Ni3PdC (Pm-3m, cubic)
functional: AM05+SOC
near-Fermi-level density of states (DOS, window half-width ≈ 0.2 eV): 1.218 states/eV per atom